Calculated properties

CoSi grown by thermal ALD on Co/Si-terminated CoSi(100) with a Co(Cp)2 → SiHCl₃ → H₂ cycle, doses: 10 Pa for 2 s then 100 Pa for 10 s then 100 Pa for 10 s, with 5 s purges
functional: a mean-field microkinetic model on r2SCAN+rVV10//rev-vdW-DF2 (worse than guessing on published processes)
remark: this model missed its lab check; growth from the precursor alone may be false; the model has no sink for the precursor's carbon, so any that stays limits growth; some by-products' volatility is assumed; the slab's lower magnetic state isn't used; self-limited growth
net per-cycle Co growth at 400 °C: 0.37 atoms/nm²
net per-cycle Si growth at 400 °C: 0.37 atoms/nm²

polar o-phase (Pca21) Hf₀.₅Zr₀.₅O₂ (111) layer between two grounded Ir (111) contacts, 6 cation planes thick, ordered alloy, fcc Ir strained to fit the film, abrupt single-domain model, polarization counted from cubic fluorite, with 1/2 O added and 1/2 H added for each outermost cation at its top interface
functional: LDA on r2SCAN+rVV10 geometries
remark: not checked against measurements; such voltages were far off in lab checks, mostly with the wrong sign
built-in potential Vbi (n-type Schottky barrier at the top electrode minus that at the bottom, at D = 0): 0.38 V

rhombohedral perovskite lanthanum aluminum oxide, Si dopant on an Al site, charge +1, S6 symmetry, atom: the defect's Si, with 6 O as neighbours
functional: DFT-r2SCAN
Einstein frequency along the stiffest axis (all other atoms fixed): 488 cm-1
ν̃_E (intermediate-stiffness axis, all other atoms fixed): 487 cm-1
Einstein wavenumber along the softest principal axis (all other atoms fixed): 485 cm-1

zero-bias MIM junction of FE HfO₂(111) (Pca2_1) with Ru(0001) on both sides, 6 cation planes thick, hcp Ru strained to fit the film, abrupt single-domain model, polarization counted from cubic fluorite, with 1/2 O removed and 1/2 F added for each outermost cation at its top interface, polarized away from the top interface, at the interface that the polarization points toward
functional: r2SCAN+rVV10
remark: not checked against measurements
areal density of O(film)–Ru(electrode) contacts: 6.7 per nm²
min. contact length (film O to electrode Ru): 2.04 Å
mean interfacial bond length between film O and electrode Ru: 2.10 Å
areal density of Hf(film)–Ru(electrode) contacts: 31.2 per nm²
min. contact length (film Hf to electrode Ru): 2.95 Å
mean interfacial bond length between film Hf and electrode Ru: 3.34 Å

diffusion of the interstitial N along the (112)[1-10] symmetric tilt grain boundary in C11b WSi2
functional: DFT-PBEsol
remark: not checked against measurements
energy of the defect at the boundary minus that of the same defect in bulk WSi₂: -1.32 eV

hydroxylated monoclinic HfO2(001), with 7.6 bridging OH per nm², reaction O-AlMe2* + H2O → O-AlMe(OH)* + CH4 (co-reactant's ligand exchange; following O-H* + AlMe3 → O-AlMe2* + CH4; the grafted Al is bonded to two O and one OH of the surface), 1.06 nm² cell
functional: r2SCAN+rVV10
ZPE(TS) − ZPE(adsorbed reactants): -0.14 eV
zero-point correction to ETS − E(separated reactants): 0.00 eV
ΔZPE of adsorption prior to reaction: 0.14 eV
change in zero-point energy from isolated reactants to isolated products: 0.05 eV

otherwise H-terminated diamond(001)-(2×1) surface, reaction H(g) + NH2* → NH* + H2(g) (abstraction by a radical) at a surface C atom, neighbouring C atom carrying H, lateral cell area 1.01 nm²
functional: RPBE//r2SCAN+rVV10
remark: r2SCAN+rVV10 missed its lab check on barriers
activation energy with respect to the adsorbed reactant: 0.10 eV
apparent barrier referenced to separated reactants: 0.17 eV
ΔE‡_rev (adsorbed products): 0.62 eV
energetic span of the reaction path, desorption included (largest rise from any state to a later one): 0.17 eV

free monolayer of h-BN, one impact of a neutral 25 eV Ar atom, incident along the normal, on a line that passes 0.08 Å from N at the top and 1.38 Å from B at the top, slab at 0 K, at the moment of the greatest force on the projectile
functional: r2SCAN molecular dynamics
remark: one trajectory, not a mean
force acting on the projectile: 26.5 eV/Å
separation between the projectile and its nearest N neighbour: 1.73 Å
projectile depth below the topmost host atom (negative if above): -1.41 Å
E_kin,proj: 10.11 eV

amorphous In-Ga-O with In:Ga = 1:5, Ga atom (bonded to 4 O; 3.12 Å from the defect) at an O vacancy with one H 4.1 Å away (charge +1; as H on metal; the missing O was bonded to 3 Ga; the metals nearest to the vacant site are Ga at 2.2 Å, Ga at 2.6 Å, Ga at 2.9 Å, Ga at 3.1 Å and Ga at 3.1 Å)
functional: HSE06 on r2SCAN geometries
remark: such values missed their lab check; a learned potential made the glass
nuclear quadrupole coupling constant C_Q of ⁷¹Ga: -17.7 MHz

4H-silicon carbide in P6₃mc, hexagonal, P dopant on a C site neighboring a P dopant on a Si site, at the h site of C and the k site of Si, spin moment 1 μB in charge state +1 and 0 μB in charge state 0
functional: r2SCAN + one-dimensional multiphonon theory with HSE06 coupling
remark: one charge is never the lowest (negative U); from an extrapolated curve; depends on where the coupling is taken; such values missed their lab check badly, and real capture can be far faster
hole capture cross-section σp at room temperature via direct multiphonon emission, defect charge q = 0 before capture: 6.1e-21 cm²

ZrS₂ (zirconium(IV) sulfide) in P3̄m1, trigonal, 1T, shear along [21̄1̄0] on (0001), with the other stress components fully relaxed
functional: r2SCAN+rVV10
remark: the indices depend on the axes' setting, which may be turned 180° about c from the usual one
gap between the layers (at 0% shear strain): 2.973 Å
gap between the layers (at 1.4% shear strain): 2.975 Å
gap between the layers (at 3.5% shear strain): 2.989 Å
gap between the layers (at 5.2% shear strain): 3.004 Å
gap between the layers (at 6.1% shear strain): 3.014 Å
gap between the layers (at 7% shear strain): 3.025 Å

monoclinic zirconium oxide, C dopant on an O site neighboring an Y dopant on a Zr site, charge -1, on the O site with 4 Zr at 2.15 to 2.27 Å, atom: Y with 6 O at 2.19 to 2.37 Å and 1 C at 2.44 Å, part of the defect
functional: PBEsol ΔSCF on r2SCAN geometries
remark: such values missed their lab check, which had only other elements
Y 3d XPS chemical shift vs. Y on the Zr site (q = -1): 0.02 eV

β-gallia, Li dopant on a Ga site neighboring a N dopant on an O site, charge 0, spin 1/2, on the O site with 3 Ga at a mean 1.91 Å and the Ga site with 6 O at a mean 2.00 Å, about C1 symmetry, nucleus: O with 3 Ga at 1.83 to 1.99 Å, 2.63 Å from the atom with the most spin
functional: DD-PBE0 on HSE06 geometries
a_iso(¹⁷O): -7.11 MHz
uniaxial hyperfine constant b of the oxygen-17 nucleus (A∥ = a + 2b): -3.89 MHz
¹⁷O NQCC: 5.09 MHz
net spin within the atom's Voronoi cell: 0.021 electrons

hexagonal lanthanum(III) oxide in P3̄m1, trigonal, Cr dopant on a La site, total magnetic moment 2 μB for q = +1 and 3 μB for q = 0
functional: DD-r2SCAN
remark: the host also self-traps holes; such barriers missed their lab check, and real ones can be far lower
hole capture barrier from Marcus theory (initial charge state 0): 0.28 eV

Ti substituting for Si at the coincidence interface of Si-terminated CoSi2(111) with N-terminated WC-type TaN(0001), one solute atom per 0.86 nm², matched at 7:12 surface cells, rotated by 10.9°, TaN strained by -2.2% and -2.2%
functional: DFT-r2SCAN
remark: not checked against measurements; an idealized interface, with no sites tried inside the TaN; a lower structure may exist; the clean interface may be only metastable
E_seg,min (from a substitutional site in bulk CoSi₂, negative if bound): -2.11 eV

N diffusion along the coincidence interface of W(001) with TiN(001), domain-matched at 8:9 surface unit cells, 45° twist, TiN carrying strains of -0.2% and -0.2%
functional: RPBE
remark: the same calculation in r2SCAN missed its lab check; an idealized interface
Em(N_i) along [010]: 2.23 eV
Em(N_i) along [1̄00]: 2.23 eV

substitutional Ti on the Si sublattice at the Σ5 (310)/[001] STGB in fluorite NiSi₂, 1 solute atom per 0.92 nm²
functional: RPBE
remark: not checked against measurements; the solute relaxes over 1 Å off that site
E_seg,min (from a substitutional site in bulk NiSi₂, negative if bound): -0.74 eV

bare GaN(10-10), ordered monolayer of the thiol C7H8S (R-SH → RS* + H*, R = benzyl, H* on a surface anion), 4.06 molecules per nm², 2 per cell
functional: rev-vdW-DF2
remark: this kind of calculation missed its lab check; such tilts were far too large
average cant angle of the tails, measured from the surface normal: 39.5 deg

Si(111), with one OH on each top Si atom, band of the rock of CH3 bonded to Si (mixed with the antisymmetric Si-C stretch of CH3 bonded to Si; the 2nd highest in wavenumber of 3 such; 2 modes per cell) at the reacting site after the step O-H* + SiMe3(NMe2) → O-SiMe3* + HNMe2, 1.2 nm² cell
functional: rev-vdW-DF2
remark: an idealized termination; the product may have lower forms
mean harmonic wavenumber weighted by IR intensity: 745 cm-1

WSe₂ (tungsten diselenide), selenium recoil atom, 2H, bonded to 3 W, 150-atom periodic cell, 0 K, lattice optimised with r2SCAN+rVV10, four-index PKA direction [-0.18 -0.82 1 0.12], 50° from the closest bond, path 0.8 Å from the W atom lying 4.1 Å ahead
functional: r2SCAN molecular dynamics
remark: not checked against measurements; from the kinematics of one head-on collision with a free atom
minimum incident H ion energy to transfer the threshold displacement energy (any surviving defect): 986 eV
minimum incident He ion energy to transfer the threshold displacement energy (any surviving defect): 267 eV
minimum incident B ion energy to transfer the threshold displacement energy (any surviving defect): 116 eV
minimum incident F ion energy to transfer the threshold displacement energy (any surviving defect): 78.5 eV
minimum incident Ar ion energy to transfer the threshold displacement energy (any surviving defect): 55.0 eV
minimum incident As ion energy to transfer the threshold displacement energy (any surviving defect): 49.1 eV

amorphous Ga-Zn oxide (Ga:Zn = 2:1), O atom (bonded to 3 Ga; 3.58 Å from the defect) at interstitial H (charge +1; as a hydroxyl; nearest metals Ga at 2.4 Å, Zn at 2.5 Å, Zn at 2.6 Å, Ga at 2.8 Å and Ga at 3.1 Å)
functional: HSE06 on r2SCAN geometries
remark: such values missed their lab check; a learned potential made the glass
C_Q(¹⁷O): 5.41 MHz

BH₃(a) → BH₂(a) + H(a) on the Ir(211) surface with a preadsorbed fluorine density of 14.6 atoms/nm², in-plane cell area 1.09 nm²
functional: harmonic transition-state theory on optB88-vdW//rev-vdW-DF2
remark: the same calculation in rev-vdW-DF2 missed its lab check on clean surfaces' barriers; the layer has a lower arrangement that the search missed; the barrier may be far too high, as the path may not begin at the reactant's lowest pose; the saddle has no imaginary mode on a rigid slab; the layer rearranges into a higher form than its reference, and a lower one may exist; any barrier to entering the layer is left out; the saddle is mainly another motion than the bond's breaking
common logarithm of the reaction probability per surface collision from the gas phase at 300 °C, layer blocking not included: 0.0

Ni₂Si (dinickel silicide) in Pnma, orthorhombic, Cr dopant on a Ni site, lowest-energy inequivalent site
functional: optB86b-vdW on r2SCAN geometries
remark: not checked against measurements
heat of solution of chromium (references: bulk Cr and bulk Ni): 1.03 eV

OH⁻-driven cleavage of the Si-O linkage of Si(OH)₃-OH in water, associative pathway, 2 additional explicit waters, etchant concentration 1 mol/L
functional: r2SCAN-D4/SMD//B3LYP-D4
remark: this method missed its lab check; the change with temperature is unreliable
lg(k/s⁻¹) per bond from Eyring theory at 80 °C and c(etchant) = 1 mol/L: 5.7